Computed values

Q: What does r2SCAN+D3(BJ) give for Zn3HgSe2Te2 [R3m] (+2% [1-100] uniaxial strain, lateral dimensions fixed)?
A: The strain energy is 2.781 meV atom⁻¹ and the applied uniaxial stress (σ > 0 for tension) is 1.643 GPa.